W6ZnSiSe6 [P-6, No. 174] (at 9 GPa) was studied in PBE, where its cell length a equals 7.775 Å, its lattice constant c equals 4.549 Å, its mass density equals 11.65 g/cm3, its nearest-neighbor distance averaged over all atoms equals 2.612 Å, its shortest Zn–neighbor distance in the first coordination shell equals 2.923 Å and its first-shell Zn bond distance (max.) equals 3.063 Å.